* Bi3InGa2N6 (bismuth indium gallium nitride) (space group P3m1): r²SCAN E_form 0.32 eV/atom
* RhCo (space group P-6m2): MACE-MPA-0 (machine-learned potential) E_form 0.06 eV/atom
* SnPbO2 (tin lead oxide) (space group Cm): LDA (remark: doubtful: it includes the strain energy of another functional's geometry) E_form -1.31 eV/atom
* Mg2CdSn2S5 (magnesium cadmium tin sulfide) (space group I4/mmm): r²SCAN (remark: doubtful: it includes the strain energy of another functional's geometry) E_form -0.90 eV/atom
* Hf4GaN3 (hafnium gallium nitride) (space group P6_3/mmc): rVV10 (remark: doubtful: it includes the strain energy of another functional's geometry) E_form -1.41 eV/atom
* BiPF10 (space group P-1): r2SCAN+D3(BJ) (remark: doubtful: it includes the strain energy of another functional's geometry) E_form -2.28 eV/atom
* Ta2O5 (tantalum oxide) (space group Cmmm): r²SCAN (remark: doubtful: it includes the strain energy of another functional's geometry) E_form -3.10 eV/atom [lab value: Ta2O5 (phase not stated): formation enthalpy -486 kcal/mol, or -3.011 eV/atom (298 K)]
* AlGa2B3P6 (space group Amm2): r2SCAN+D3(BJ) (remark: doubtful: it includes the strain energy of another functional's geometry) E_form 0.41 eV/atom
* Eu2CrGa8 (space group P4/mmm): PBE+U E_form -0.22 eV/atom
* HfSnTe4 (space group P2/m): optB88-vdW E_form -0.46 eV/atom
* ilmenite-type MgGeO3: optB88-vdW E_form -2.33 eV/atom [lab value: MgGeO3 (phase not stated): formation enthalpy -1208.3 kJ/mol (298 K)]
* NbSe2F (space group P4/mmm): PBEsol E_form -1.12 eV/atom
* ThCr2Si2-type Co2BaAs2 (space group I4/mmm): LDA (remark: doubtful) E_form -0.67 eV/atom
* Ti-Ta compound TiTa (space group R-3m): PBEsol E_form 0.15 eV/atom
* ordered Zn0.75Hg0.25Te (space group Amm2), Ima2-ordered: MACE-MPA-0 (machine-learned potential) E_form -0.41 eV/atom
* Li2MnV3O8 (lithium manganese vanadium oxide) (space group P6_3mc): PBE E_form -2.23 eV/atom